compound, space group, system, functional, remark, result
Nb5WMo4, #123, -, r2SCAN meta-GGA, -, atomic volume 17 Å³/atom
Zn3Hg2SeTe4, #160, -, GGA-PBEsol, -, atomic volume 29 Å³/atom
Li3NpSe4, #69, -, GGA-PBEsol, doubtful, maximum local spin moment 2.418 μB
Pt2ZnGe2, #164, at a pressure of 6 GPa, GGA-PBEsol, -, atomic volume 16 Å³/atom
ZrIr3Ga2, #123, at a pressure of 5 GPa, r2SCAN+SOC, -, calculated bandgap energy 0.0 eV
MgSn5Te6, #12, -, MACE-MPA-0 (machine-learned potential), -, bulk modulus 36 GPa
MgMnH6, #149, -, mTASK, not the ground state, conduction-band effective mass 0.56 m_e
UAsSb, #129, -, mBEEF, -, density of electronic states g(E) within roughly 0.4 eV on either side of the Fermi level 1.828 states/eV per atom; maximum local spin moment 2.077 μB